Calculated properties

compound & space group & system & theory & result \\
\hline
silylpotassium (KSiH3) & R3m, no. 160 & - & r²SCAN & magnetic moment 0.00 μ_B/atom \\
VCrReMn & P4/nmm & - & r²SCAN & G 113 GPa; modulus of elasticity in tension 276 GPa \\
CuLa3O6 & P2/m, no. 10 & spin-unpolarized & r²SCAN & atomic volume 14.9 Å³ per atom \\
layered perovskite MgK2F4 & - & - & r²SCAN & atomic volume 14.7 Å³ per atom \\